Within vdW-DF2, NiCp2 adsorbed on Ru(0001), with a quarter layer of O in hcp hollows (2×2) (undissociated, 0.99 molecules/nm²) (remark: partly dissociated, with a bond stretched by over 18%) is found to have a shortest bond from adsorbate Ni to surface Ru of 2.51 Å.